Calculated properties

crystal	case	method	remark	thermodynamic transition level ε(+3/+2) relative to the valence band maximum of amorphous In₂O₃ [eV]
O vacancy with added NH near the interface of amorphous HfO₂ on amorphous In₂O₃	at a depth of 1.0 Å in amorphous HfO₂ from interface 1	HSE06	one site in one model; a metastable level; the passivant doesn't stay bonded at the defect; its depth differs with its charge; this method missed its lab check	1.64